Simulation summary

Within MACE-MPA-0 (machine-learned potential), Ti4Ge2SnPb in No. 10 is found to have a bulk modulus B of 85 GPa. Within BEEF-vdW, Ta10Nb3 in P-1 (at 12 GPa) is found to have a density of states within about 0.4 eV of the Fermi energy of 1.276 states/eV per atom. V4Mo3Ru in No. 123 was studied in LDA, where its density of states within about 0.2 eV of the Fermi energy equals 0.646 states/eV per atom. Within r2SCAN, W2Co3Ag3 in No. 38 is found to have a mean atomic volume of 14.5 Å^3/atom. Within AM05, LuAuSSe in No. 12 (remark: doubtful: it includes the strain energy of another functional's geometry) is found to have a formation enthalpy of -1.05 eV per atom. Within r2SCAN, IrF2I2 in No. 65 is found to have a density of states within about 0.4 eV of the Fermi energy of 0.281 states/eV per atom. BeHgZn8Se6Te4 in C2 was studied in r2SCAN, where its mean atomic volume equals 25.0 Å^3/atom. Within PBEsol, CaGeS2 in No. 227 is found to have a formation enthalpy of -1.19 eV per atom. Hg2ZnSTe2 in No. 119 was studied in LDA, where its mean atomic volume equals 28.1 Å^3/atom. Within PBEsol, Cd4ZnS5 in No. 160 (+1.6% (0001) biaxial strain) is found to have an electron effective mass m* of 0.12 m0. Ti3TaAl2N2 in No. 164 (uniaxial [11-20] strain of -0.5%) was studied in PET-MAD-S 1.6 (machine-learned potential), where its mean atomic volume equals 13.3 Å^3/atom. MgZnSi in P63/mmc was studied in HSE06, where its mean atomic volume equals 18.1 Å^3/atom. Within Tersoff (force field), GeSi13 in Cm (-1.6% uniaxial strain along [010]) is found to have a strain energy per atom of 2.257 meV atom⁻¹ and a σ (uniaxial, tension positive) of -2.196 GPa. Ti3C2Si in No. 194 (+3% (10-10) biaxial strain) was studied in r2SCAN, where its density of states within about 0.4 eV of the Fermi energy equals 0.322 states/eV per atom, its strain energy per atom equals 27.35 meV atom⁻¹ and its average in-plane normal stress (+ tensile, − compressive) equals 11.46 GPa. dry ice (CO2) was studied in rVV10, where its relative energy E_rel (reference: P42/mnm structure) equals -7.15 meV atom⁻¹. Within rev-vdW-DF2, TaRu2 in No. 181 (remark: doubtful: it includes the strain energy of another functional's geometry) is found to have a formation enthalpy of -0.05 eV per atom. SnSi8C in No. 160 (uniaxial [11-20] strain of -2.4%) was studied in PBEsol, where its mean atomic volume equals 19.0 Å^3/atom. Ca2Pt2Al in Immm was studied in r2SCAN, where its formation enthalpy equals -1.07 eV per atom. Within r2SCAN+rVV10, Nb2VSnSe8 in P3m1 (remark: doubtful: it includes the strain energy of another functional's geometry) is found to have a formation enthalpy of -0.75 eV per atom. Within PET-OMat-S (machine-learned potential), BiTlF6 in Fm-3m (-1.2% uniaxial strain along [001]) is found to have a strain energy per atom of 1.655 meV atom⁻¹ and a σ (uniaxial, tension positive) of -2.035 GPa. Within LDA, tetragonal SrHfO3 (uniaxial [110] strain of +0.75%) is found to have a strain energy per atom of 0.677 meV atom⁻¹ and a σ (uniaxial, tension positive) of 2.212 GPa. HfRuNi4 in No. 216 was studied in PBEsol+DMFT, where its largest paramagnetic-state d-shell local moment at long times equals 0.362 Bohr magnetons, its largest instantaneous d-shell magnetic moment equals 1.538 Bohr magnetons and its QP mass enhancement equals 1.617. Within r2SCAN, Ti3VRu4 in No. 123 (lattice parameters set to Ti3VFe4 values) is found to have a density of states within about 0.2 eV of the Fermi energy of 0.447 states/eV per atom. Ti2TaRh in Ama2 was studied in SevenNet-0 (machine-learned potential), where its lowest ω_opt(Γ) (< 0 if imaginary) equals 75.78 cm-1. Within HSE06, Al3GaO4 in No. 5 (+2% (001) biaxial strain) is found to have a photon energy at which the absorption coefficient reaches 10 μm⁻¹ of 3.787 eV, an optical reflectance for 589 nm light of 11.07 %, a refractive index at 589 nm of 1.998, an imaginary part of the refractive index at 589 nm of 0.000, a refractive index at 193 nm of 1.791 and an imaginary part of the refractive index at 193 nm of 0.644. Within r2SCAN, CoPd2 in Immm (spins up-up-down-down) (remark: doubtful) is found to have a ΔE with respect to the parallel-spin start of 68.83 meV per Co atom. Hf3CoBi in No. 11 was studied in PET-OMat-S (machine-learned potential), where its formation enthalpy equals -0.25 eV per atom. Within MACE-MPA-0 (machine-learned potential), YRh2GaGe in No. 129 is found to have a G_VRH of 29.25 GPa, a polycrystalline Young's modulus (Hill) of 81.07 GPa, an elastic tensor component C11 of 151.3 GPa, an elastic tensor component C12 of 85.45 GPa, an elastic tensor component C13 of 110.4 GPa and an elastic tensor component C33 of 158.6 GPa. Co2BO3F in R-3c was studied in r2SCAN (remark: not the ground state), where its formation enthalpy equals -1.85 eV per atom. LiNbS2 in No. 187 was studied in PBEsol+DMFT, where its largest paramagnetic-state d-shell local moment at long times equals 0.000 Bohr magnetons and its largest instantaneous d-shell magnetic moment equals 1.655 Bohr magnetons. MgHg2S3 in Cm (Cm order) was studied in PBEsol, where its mean atomic volume equals 24.5 Å^3/atom. Within r2SCAN, BaYMn4P4 in No. 123 (6 GPa) is found to have a computed energy band gap of 0.00 eV.